Computed values

We ran r2SCAN on L10 TaIr and found that its formation energy per atom is -0.6 eV per atom.
When hexagonal MgNi3O7 (P6_3) is calculated with r2SCAN, the magnetic moment is 0.0 Bohr magnetons per atom.
When orthorhombic MnFeNi2B3 (Pnma) is calculated with r2SCAN, the mass density is 7.20 g/cm³, the signed distance to the hull of all other phases (positive above) is 46 meV atom⁻¹, the cohesive energy E_c is 5.41 eV per atom and the D(E_F) is 0.21 per eV per atom.
When hexagonal MgPo (P6_3mc) is calculated with phonons at Γ and the response to a field (r²SCAN+rVV10), the static dielectric constant used in AMSET is 8.3 and the effective polar phonon frequency in energy units is 33 meV.